Calculated properties

Be diffusing by the vacancy mechanism in cubic TaC (space group Fm-3m) (substituting for Ta, as a complex with a vacant Ta site) was studied in RPBE on r2SCAN geometries (remark: not checked against measurements; the lowest pair isn't fully relaxed), where its solute–vacancy binding enthalpy at 0 K (positive when the pair is bound) equals -0.09 eV. Within DFT (r2SCAN), Zr diffusing by the vacancy mechanism in hexagonal WC (space group P-6m2) (substituting for W, as a complex with a vacant W site) (remark: not checked against measurements; may not be converged with the cell's size) is found to have a solute–vacancy binding enthalpy at 0 K (positive when the pair is bound) of 0.71 eV. Within optB86b-vdW on r2SCAN geometries, Pt migration by the vacancy mechanism in Ta2N (space group P-31m) (on Ta's site, paired with a vacancy of Ta) (remark: not checked against measurements; the host rearranges differently round the pair and the lone vacancy) is found to have a solute–vacancy binding enthalpy at 0 K (positive when the pair is bound) of 0.52 eV. Within optB86b-vdW on r2SCAN geometries, Mn migration by the vacancy mechanism in Mo3Si (space group Pm-3n) (on Mo's site, paired with a vacancy of Mo) (remark: not checked against measurements) is found to have a solute–vacancy binding enthalpy at 0 K (positive when the pair is bound) of -0.12 eV. Within optB86b-vdW on r2SCAN geometries, Ca diffusing by the vacancy mechanism in hexagonal AlTi2C (space group P63/mmc) (substituting for Al, as a complex with a vacant Al site) (remark: not checked against measurements; a structure wasn't relaxed in its final electronic state) is found to have a solute–vacancy binding enthalpy at 0 K (positive when the pair is bound) of 0.00 eV. Within optB86b-vdW on r2SCAN geometries, Y diffusing by the vacancy mechanism in cubic AlSc (space group Pm-3m) (starting from an Y_Al–V_Al pair, whose minimum-energy arrangement puts Y on the Sc sublattice) (remark: not checked against measurements; the host rearranges differently round the pair and the lone vacancy) is found to have a solute–vacancy binding enthalpy at 0 K (positive when the pair is bound) of 0.59 eV. Within PBEsol on r2SCAN geometries, Na diffusing by the vacancy mechanism in hexagonal TaN (space group P-62m) (substituting for Ta, as a complex with a vacant Ta site) (remark: not checked against measurements; may not be converged with the cell's size) is found to have a solute–vacancy binding enthalpy at 0 K (positive when the pair is bound) of -0.51 eV. Within DFT (r2SCAN), Hf diffusing by the vacancy mechanism in orthorhombic NiSi (space group Pnma) (replacing nickel, paired with a nickel vacancy, b the shortest and c the longest axis) (remark: not checked against measurements; the host rearranges differently round the pair and the lone vacancy) is found to have a solute–vacancy binding enthalpy at 0 K (positive when the pair is bound) of 0.78 eV.